Calculated properties

Ba2 Li1 O6 Ru1 (Fm-3m, no. 225) by PBEsol -> mean atomic volume 13 A^3/atom